DFT results

crystal	space group	case	theory	average outward relaxation of the first-neighbor shell around the defect [Å]	maximum host-atom displacement Δr_max [Å]
Ta2W4CN5	P3m1	neutral point defect V_{N} (site 5 of 5), 48-atom cell	DFT-r2SCAN	-0.001	0.044